Calculated properties

Q: What does r2SCAN+rVV10 give for the reaction Mo(NtBu)2(NMe2)2 → Mo(NtBu)(NMe2)2* + NtBu* (Mo(NtBu)2(NMe2)2 = bis(tert-butylimido)bis(dimethylamido)molybdenum) at a full inhibitor layer of acetic acid (bound by AcOH → C2H3O* + O* + ½ H2; 3.9 per nm²) on bare (110) face of molybdenum (supercell area of 1.54 nm²) (remark: not checked against measurements; the inhibitors move aside, over an unknown barrier)?
A: The reaction energy (from the separated reactants to the adsorbed products) is -0.96 eV.

Task: estimate the optB88-vdW//rev-vdW-DF2 result for CH3NC(CH2)NCH(ads) → CH3NCCH2(ads) + HCN(ads) on Ru(10-11) (remark: not checked against measurements).
Answer: reaction energy (each species adsorbed separately) -0.99 eV

Task: estimate the RPBE//rev-vdW-DF2 result for the dissociation of adsorbed CHCHCCHCH into adsorbed CHCHCCHC and adsorbed H on the Si-terminated (021) surface of C49-TiSi2 (indexed with a < c < b) (remark: not checked against measurements).
Answer: reaction energy (each species adsorbed separately) 0.38 eV

Task: estimate the optB88-vdW//rev-vdW-DF2 result for the reaction MoO(OH)Cl2* → MoOCl2* + OH* on Si-terminated Mo5Si3(110) (remark: this method puts whole depositions too far uphill; a bond is so stretched that an adsorbate may be little more than its pieces).
Answer: reaction energy (each species adsorbed separately) -0.11 eV

Q: What does rev-vdW-DF2//r2SCAN+rVV10 give for the reaction PH3(g) → PH2* + H* (dissociative adsorption; PH2 goes to the Si atom and H to the Ge atom) at neighbouring atoms of two dimers in one row (bare Si and bare Ge) on 2×1 reconstruction of the clean Si(001) surface (surface supercell of 2.36 nm²) (remark: not checked against measurements; a state with two lone dangling bonds may have a lower, spin-polarized form)?
A: The reaction energy (from the separated reactants to the product) is -1.33 eV.

Task: estimate the rev-vdW-DF2//r2SCAN+rVV10 result for the reaction MoOF4 → MoOF3* + F* at a full inhibitor layer of acetylacetone (enol) (bound by Hacac + OH* → C5H7O2* + H2O; 3.6 per nm²), less one molecule per cell, on amorphous Al2O3 with 7.2 OH per nm² (1.11 nm² cell) (remark: not checked against measurements; in the adsorbed product the ligand only bridges to the surface; one patch of a glass that a learned potential made; the slab has a lower form).
Answer: reaction energy (from the separated reactants to the adsorbed products) -1.30 eV

Q: What does r2SCAN+rVV10//rev-vdW-DF2 give for the reaction NO* → N* + O* on Mo/Si-terminated tetragonal MoSi2(110) (remark: not checked against measurements)?
A: The reaction energy (each species adsorbed separately) is -2.82 eV.

Q: What does r2SCAN+rVV10//rev-vdW-DF2 give for the ligand-dissociation step Co(CH3N(CH3)CH2CHN(CH3)CH3)* ⟶ Co* + CH3N(CH3)CH2CHN(CH3)CH3* at the Co(0001) surface (remark: this method puts whole depositions too far uphill)?
A: The reaction energy (each species adsorbed separately) is 0.07 eV.